{"compound": "Mg3In2Sn3", "space_group": "P-1", "system": "Bi_Sn defect (next to 4 In, 6 Mg and 2 Sn), 1 in 12", "method": "PBEsol", "N(E) within ~0.4 eV of EF [states/eV per atom]": 0.425}
{"compound": "TiGaF5", "space_group": "C2/c", "system": "Ga_Ti (q = 0) defect, 28-atom cell, from the pure elements", "method": "PBEsol", "formation energy E_f [eV]": 4.2}
{"compound": "Rh7Ni", "space_group": "Fm-3m", "system": "V_Rh (q = 0) defect (next to 2 Ni and 10 Rh), 32-atom cell", "method": "LDA", "N(E) within ~0.4 eV of EF [states/eV per atom]": 1.575}
{"compound": "Sr2TaN3", "space_group": "C2/c", "system": "(001) surface, 18.7 Å film", "method": "r²SCAN", "electron affinity (EA) [eV]": 1.9}
{"compound": "copper(II) metasilicate", "space_group": "Pmma", "system": "C_O defect (2-fold site), 1 in 24", "method": "r2SCAN+rVV10", "remark": "not the ground state", "net spin magnetization integrated over the cell [Bohr magnetons]": 10, "highest spin moment of any atom [Bohr magnetons]": 0.899}
{"compound": "BaAu2GaSi", "space_group": "P4/nmm", "system": "V_Ba (q = 0) defect, 30-atom cell", "method": "OFR2", "N(E) within ~0.4 eV of EF [states/eV per atom]": 0.509}
{"compound": "TiMoPd6", "space_group": "Pmm2", "system": "V_Ti (q = 0) defect, 32-atom cell, from the pure elements", "method": "HSE06", "remark": "doubtful: it includes the strain energy of another functional's geometry", "formation energy E_f [eV]": 3.8}
{"compound": "ordered Mg0.5Zn0.5Pd", "space_group": "I4/mmm", "system": "V_Zn (q = 0) defect, 32-atom cell", "method": "HSEsol", "N(E) within ~0.4 eV of EF [states/eV per atom]": 0.206}
{"compound": "Hf3Zr2C2N3", "space_group": "R3m", "system": "Ta_Zr defect (next to 6 N), 25% Ta", "method": "PBEsol", "N(E) within ~0.4 eV of EF [states/eV per atom]": 0.257}
{"compound": "LaFBrI", "space_group": "R3m", "system": "Cl_I defect, 1 in 7", "method": "r2SCAN+D3(BJ)", "cell parameter a [Å]": 4.238, "c-axis lattice parameter [Å]": 22.37, "average nearest-neighbor distance at the 6-coordinate dopant site [Å]": 2.994, "volumetric strain based on volume per atom [%]": -0.750}
{"compound": "MgYNiCu", "space_group": "F-43m", "method": "r2SCAN+rVV10", "average volume per atom [Å³/atom]": 17}
{"compound": "In3Ga2AlAs6", "space_group": "Pm", "system": "Bi substituting for As (site 4 of 6), 1 in 24", "method": "PBEsol", "computed electronic gap between occupied and empty levels [eV]": 0.000}